Calculated properties

Within r2SCAN+rVV10, a tetragonal P4mm BaTiO3(001) ferroelectric capacitor with Cr(001) electrodes under short-circuit boundary conditions (16 cation planes thick, ending in TiO2 below and BaO above, bcc Cr strained to fit the film, single domain, polarized away from the top interface, reached by spontaneous reversal from the opposite polarity) (remark: not checked against measurements; carriers spilled into the film in r2SCAN+rVV10, so barriers and fields reflect a pinned band edge, not the interface) is found to have a zero-field P_⊥ of the film-center structure of 36.4 μC/cm2 and a D-field in the middle of the film of 37.2 μC/cm2.
a short-circuited thin-film capacitor of (001)-oriented P4mm BaTiO3 contacted by the SrO planes of two SrRuO3(001) electrodes (13 cation layers, TiO2-terminated, cubic perovskite SrRuO3 strained to match the film, abrupt interfaces, single domain) was studied in r2SCAN+rVV10 (remark: not checked against measurements), where its zero-field P_⊥ of the film-center structure equals 16.6 μC/cm2, its D-field in the middle of the film equals 15.4 μC/cm2, its perpendicular strain ε_⊥ at the centre of the film, measured from bulk with the same in-plane lattice equals -1.3 % and its avg. out-of-plane polar cation–anion offset (bulk) equals 0.14 Å.
a shorted capacitor of polar (Pca21) Hf0.5Zr0.5O2 (111) between Ru(0001) electrodes (6 cation planes thick, ordered alloy, hcp Ru strained to fit the film, abrupt single-domain model, polarization counted from cubic fluorite, with Si in place of all the outermost cations at its top interface, polarized away from the top interface) was studied in r2SCAN+rVV10 (remark: not checked against measurements; the film became distorted at an interface), where its out-of-plane zero-field polarization of the structure at the film center, relative to cubic fluorite equals 35.7 μC/cm2, its D-field in the middle of the film equals 36.6 μC/cm2, its perpendicular strain ε_⊥ at the centre of the film, measured from bulk with the same in-plane lattice equals -0.2 % and its avg. out-of-plane polar cation–anion offset (bulk) equals 0.17 Å.
a shorted metal-ferroelectric-metal structure of Pca2_1 Hf0.5Zr0.5O2(001) with Mo(110) as top and bottom electrodes (sharp-interface monodomain model, 6 cation planes, ordered alloy supercell, Mo (bcc, Im-3m) strained to the film's in-plane cell, cubic fluorite reference for P) was studied in r2SCAN+rVV10 (remark: not checked against measurements; the film is so thin that its interfaces distort its middle), where its out-of-plane zero-field polarization of the structure at the film center, relative to cubic fluorite equals 52.6 μC/cm2, its D-field in the middle of the film equals 52.0 μC/cm2 and its perpendicular strain ε_⊥ at the centre of the film, measured from bulk with the same in-plane lattice equals -0.1 %.
a shorted capacitor of wurtzite AlN (0001) between LaO-ended LaNiO3(001) electrodes (8 cation planes thick, cubic perovskite LaNiO3 strained to fit the film, abrupt single-domain model) was studied in r2SCAN+rVV10 (remark: not checked against measurements; an electrode reconstructed; a band edge is near the Fermi level in r2SCAN+rVV10, so carriers may spill into the film), where its zero-field OOP polarization of the mid-film geometry (layered-hexagonal ref.) equals 119.7 μC/cm2 and its D-field in the middle of the film equals 109.0 μC/cm2.
a shorted capacitor of wurtzite Al0.67Sc0.33N (0001) on Ti-ended TiN(111) and under Al(111) (8 cation planes thick, ordered alloy with zigzag chains of the rarer cation, rock-salt TiN and fcc Al strained to fit the film, abrupt single-domain model, polarized away from the top interface) was studied in r2SCAN+rVV10 (remark: not checked against measurements; the bottom electrode is strained by up to 5.6%; an electrode reconstructed), where its zero-field OOP polarization of the mid-film geometry (layered-hexagonal ref.) equals 111.1 μC/cm2, its D-field in the middle of the film equals 113.1 μC/cm2 and its perpendicular strain ε_⊥ at the centre of the film, measured from bulk with the same in-plane lattice equals 0.4 %.
Within r2SCAN+rVV10, a shorted capacitor of tetragonal (P4mm) BaTiO3 (001) between VN(001) electrodes (17 cation planes thick, ending in TiO2, rock-salt VN strained to fit the film, abrupt single-domain model) (remark: not checked against measurements; carriers spilled into the film in r2SCAN+rVV10, so barriers and fields reflect a pinned band edge, not the interface) is found to have a zero-field P_⊥ of the film-center structure of 31.9 μC/cm2 and a D-field in the middle of the film of 31.8 μC/cm2.
a tetragonal P4mm PbZr0.5Ti0.5O3(001) ferroelectric capacitor with Al(001) electrodes under short-circuit boundary conditions (17 cation planes thick, ending in (Zr,Ti)O2, ordered alloy, fcc Al strained to fit the film, abrupt single-domain model) was studied in r2SCAN+rVV10 (remark: not checked against measurements; carriers spilled into the film in r2SCAN+rVV10, so barriers and fields reflect a pinned band edge, not the interface), where its zero-field P_⊥ of the film-center structure equals 90.1 μC/cm2 and its D-field in the middle of the film equals 91.5 μC/cm2.
Within r2SCAN+rVV10, a shorted metal-ferroelectric-metal structure of Pca2_1 Hf0.5Zr0.5O2(001) with W(110) as top and bottom electrodes (8 cation planes thick, ordered alloy, bcc W strained to fit the film, abrupt single-domain model, polarization counted from cubic fluorite, with Nb in place of all the outermost cations and 1/2 O added for each outermost cation at its top interface, polarized toward the top interface) (remark: not checked against measurements) is found to have an out-of-plane zero-field polarization of the structure at the film center, relative to cubic fluorite of 55.2 μC/cm2, a D-field in the middle of the film of 55.1 μC/cm2, a perpendicular strain ε_⊥ at the centre of the film, measured from bulk with the same in-plane lattice of -0.1 % and an avg. out-of-plane polar cation–anion offset (bulk) of 0.29 Å.
Within r2SCAN+rVV10, a shorted capacitor of tetragonal (P4mm) BaTiO3 (001) between Pd(001) electrodes (17 cation planes thick, ending in BaO, fcc Pd strained to fit the film, abrupt single-domain model) (remark: not checked against measurements) is found to have a zero-field P_⊥ of the film-center structure of 31.5 μC/cm2, a D-field in the middle of the film of 31.0 μC/cm2, a perpendicular strain ε_⊥ at the centre of the film, measured from bulk with the same in-plane lattice of -0.2 % and an avg. out-of-plane polar cation–anion offset (bulk) of 0.14 Å.
Within r2SCAN+rVV10, a shorted capacitor of tetragonal (P4mm) KNbO3 (001) between MoO2-ended SrMoO3(001) electrodes (17 cation planes thick, ending in KO, cubic perovskite SrMoO3 strained to fit the film, abrupt single-domain model) (remark: not checked against measurements; carriers spilled into the film in r2SCAN+rVV10, so barriers and fields reflect a pinned band edge, not the interface) is found to have a zero-field P_⊥ of the film-center structure of 31.8 μC/cm2.
a shorted metal-ferroelectric-metal structure of Pca2_1 ZrO2(001) with W(110) as top and bottom electrodes (8 cation monolayers, bcc tungsten epitaxially strained to the film, atomically sharp interfaces, single domain, P measured from cubic fluorite) was studied in r2SCAN+rVV10 (remark: not checked against measurements), where its out-of-plane zero-field polarization of the structure at the film center, relative to cubic fluorite equals 57.3 μC/cm2, its D-field in the middle of the film equals 57.6 μC/cm2, its perpendicular strain ε_⊥ at the centre of the film, measured from bulk with the same in-plane lattice equals -0.3 % and its avg. out-of-plane polar cation–anion offset (bulk) equals 0.29 Å.